{"compound": "a-InGaZnO4 (low density, 5.24 g/cc)", "system": "O atom (neighbours Ga at 1.81 Å (which has 4 O), Zn at 1.93 Å (4 O), Zn at 1.95 Å (4 O)), defect-free, quenched sample 5", "method": "DFT-r2SCAN", "remark": "not checked against measurements; a learned potential made the glass", "O 1s XPS binding energy shift (initial-state approximation) referenced to the mean of all O sites in the defect-free film [eV]": -0.76}